At the HSE06 + transition-state theory with a kT/h prefactor level, normal Ga-O bond near the interface of a-HfO2 on a-InGaZn4O7 (2.1 Å into the amorphous InGaZn4O7 from interface 1, total charge 0, reaction: Ga-O + H2 → Ga-H + H-O) (remark: one path at one site in one model; not checked against measurements) shows a log10 of the zero-point-corrected forward rate per second (at 125 °C) of 10.2 and a log10 of the zero-point-corrected forward rate per second (at 400 °C) of 11.5.
At the DFT-r2SCAN level, B at an interstitial site in RhSi (rhodium silicide) (Pnma) (most stable site, B next to 4 Si and 5 Rh, B taken from B2H6 with release of H2) (remark: not checked against measurements) shows a solution energy (without zero-point energy) of 1.54 eV and a solution energy (with zero-point energy) of 1.19 eV.
According to PBEsol (partly with r2SCAN force constants) + T-matrix and Boltzmann transport, a Sn dopant on a Ge site in tetragonal germanium oxide (neutral, 1e20 defects/cm³) (remark: the same calculation in r2SCAN missed its lab check) has a mean phonon-defect scattering rate from the mass change alone (1.5 THz) of 0.087 ns⁻¹, a mean phonon-defect scattering rate from the mass change alone (2 THz) of 0.31 ns⁻¹, a mean phonon-defect scattering rate from the mass change alone (3 THz) of 2.7 ns⁻¹, a mean phonon-defect scattering rate from the mass change alone (4 THz) of 22 ns⁻¹, a mean phonon-defect scattering rate from the mass change alone (6 THz) of 21 ns⁻¹ and a mean phonon-defect scattering rate from the mass change alone (8 THz) of 12 ns⁻¹.
At the PBEsol on HSE06 geometries level, a vacancy of Ti in tetragonal SrTiO3 (I4/mcm) (charge -1, spin 1/2, about C1 symmetry, nucleus: Sr with 12 O at 2.49 to 2.90 Å, 2.49 Å from the atom with the most spin) (remark: this charge is never the stable one; the state is in doubt; some of the distortion may be the host's own; the isotropic part lacks core polarization) shows an isotropic ⁸⁷Sr hyperfine coupling a of -0.25 MHz and an axial ⁸⁷Sr hyperfine coupling b (A∥ = a + 2b) of -0.38 MHz.
At the DFT-HSE06 level, Si on Ga's site next to Zn on Ga's site in InGaZnO4 (P2/m) (with its cations ordered, in its lowest form at each charge) (remark: not checked against measurements) shows a transition level above valence band (+1/0) of 0.33 eV, a pressure coefficient of the transition level's height above the valence band (+1/0) of -20 meV/GPa and a pressure coefficient of the transition level's depth below the conduction band (+1/0) of 43 meV/GPa.
At the PBEsol + Boltzmann transport with a constant mean free path level, B19 Mg0.5Cd0.5 (r2SCAN structure, axes b < a < c) (remark: the same calculation in r2SCAN missed its lab check) shows an ordinary weak-field Hall coefficient at 295 K (negative if electron-like) (field along a) of 1.82 ×10⁻¹⁰ m³/C, an ordinary weak-field Hall coefficient at 295 K (negative if electron-like) (field along b) of 0.328 ×10⁻¹⁰ m³/C, an ordinary weak-field Hall coefficient at 295 K (negative if electron-like) (field along c) of 1.82 ×10⁻¹⁰ m³/C and an ordinary weak-field Hall coefficient at 295 K (negative if electron-like) (averaged over directions) of 1.32 ×10⁻¹⁰ m³/C.
At the HSE06 on r2SCAN+rVV10 geometries level, Ca-doped antipolar orthorhombic Pbca Hf0.5Zr0.5O2 with 9.38% Ca on the cation sites and 4.69% charge-compensating O vacancies on the O sites (stress-free, one quasi-random Zr15Hf14Ca3O61 cell) (remark: not checked against measurements; a more distorted form of the stress-free polar phase is lower) shows a highest filled level relative to the polar Pca21 phase's (aligned at the anions) of -0.18 eV and a lowest empty level relative to the polar Pca21 phase's (aligned at the anions) of -0.07 eV.
According to DD-RSH-CAM, H at an interstitial site in zinc-blende boron phosphide (F-43m) (remark: not checked against measurements) has a highest stable charge of 1 e and a lowest stable charge of -1 e.
At the ωB97M-V//ωB97X-D3(BJ) level, gaseous CH2=CHCN (name: acrylonitrile) shows a vertical ionization energy of 10.85 eV and an adiabatic ionization energy of 10.61 eV.
At the DFT-PBEsol level, TaAl3 (I4/mmm) (D022 structure, in shear on (010) along [100], other stresses relaxed) shows a true shear stress (at 21% shear strain) of 22.7 GPa, a true shear stress (at 24.5% shear strain) of 23.4 GPa and a true shear stress (at 28% shear strain) of 22.8 GPa.
According to r2SCAN+rVV10, atomic N adsorbed on bare Ru(0001) (coverage 0.99 per nm²) has a deformation energy of the surface of 0.27 eV, an interaction energy of the deformed adsorbate and surface of -6.39 eV, a nonlocal dispersion term of the adsorption energy of -0.12 eV, a zero-point energy change on adsorption of 0.09 eV and a highest harmonic wavenumber of the adsorbate of 550 cm-1.
At the PBEsol ΔSCF on r2SCAN+rVV10 geometries level, a surface Al atom (bonded to 3 N, and to O of the adsorbate; 0.1 Å above the adsorbate-free surface's top heavy atom; one of 2 alike) beside reacted acetylacetone (enol) (split into C5H7O2 (on Al and N) and H (on N)) on bare (10-10) face of AlN (coverage 1.08 per nm²) (remark: its lab check passed, but had no case like this; its calibration, in a metal, may not carry over; other products may be lower) shows a core-level Al 2p3/2 binding energy (from the vacuum level of the adsorbate-free surface, calibrated to one measured line) of 77.94 eV.